Simulation summary

According to WC, Pt2Mo-type VNi2 in No. 71 has a heat of formation of -0.27 eV per atom. At the r2SCAN+SOC level, BaAgSi in No. 194 shows a heat of formation of -0.34 eV per atom.